Simulation summary

| formula | functional | log10 of the direct electron Auger coefficient Cn [cm⁶/s] | log10 of the direct hole Auger coefficient Cp [cm⁶/s] | height of the lowest X or L valley [eV] |
|---|---|---|---|---|
| +1.4%-strained Ga3InAs4 | VASP (mBJ) | -30.49 | -28.42 | 0.483 |